Computed values

According to r2SCAN, Ba₂SnIn (space group Cm) (-4.5% uniaxial strain along [100], other dimensions held) has an avg. NN distance rNN of 3.138 Å, a shortest In nearest-neighbour distance of 2.862 Å and a longest In–neighbour distance in the first coordination sphere of 2.905 Å.
At the r²SCAN+rVV10 level, HfPtS₃Te (space group P3m1) (+4.5% uniaxial strain along [0001], other dimensions held) shows an avg. NN distance rNN of 2.533 Å, a shortest Hf nearest-neighbour distance of 2.548 Å and a longest Hf–neighbour distance in the first coordination sphere of 2.565 Å.
According to PBEsol, NiHgC₆N₆ (space group Fm-3m) (on the lattice of NiZnC6N6) has an avg. NN distance rNN of 1.271 Å and an average distance from the Hg site to its 6 nearest neighbors of 2.190 Å.
According to PBEsol, MgMnPt₂N (space group P4/mmm) (remark: not the ground state; doubtful) has an avg. NN distance rNN of 2.166 Å and a unit cell dimension c of 3.729 Å.